Simulation summary

## Nb2GaB in P63/mmc
BEEF-vdW results
electronic density of states near the Fermi level (within about 0.4 eV): 0.321 states/eV per atom

## Mg<sub>9</sub>LaGa<sub>3</sub> intermetallic in #2, indium replacing magnesium (InMg) (12-fold site), 1 in 18
SG4 results
electronic density of states near the Fermi level (within about 0.4 eV): 0.412 states/eV per atom

## PtBiSe in Pmn21
BEEF-vdW results
remark: doubtful: the average over energy may be far from the value at the Fermi level itself, and can even change the other way
electronic density of states near the Fermi level (within about 0.4 eV): 0.468 states/eV per atom

## Ti<sub>2</sub>In intermetallic in #139, silver replacing indium (AgIn), 1 in 9
HSEsol results
electronic density of states near the Fermi level (within about 0.4 eV): 0.561 states/eV per atom

## Heusler HfCu2Al in Fm-3m, Ag substituting for Cu, 1 in 16
DFT-PBEsol results
electronic density of states near the Fermi level (within about 0.4 eV): 0.299 states/eV per atom

## Ba<sub>2</sub>Pd<sub>6</sub>GeAs in #166, neutral arsenic antisite on the palladium site (AsPd), 30-atom cell
DFT-PBEsol results
electronic density of states near the Fermi level (within about 0.4 eV): 0.402 states/eV per atom

## calcium iridium nickel boride Ca<sub>3</sub>IrNi<sub>6</sub>B<sub>2</sub> in #12
DFT-PBEsol results
electronic density of states near the Fermi level (within about 0.4 eV): 0.543 states/eV per atom

## LaNiIn intermetallic in #157, palladium replacing nickel (PdNi) (6-fold site), 1 in 9
HISS results
electronic density of states near the Fermi level (within about 0.4 eV): 0.540 states/eV per atom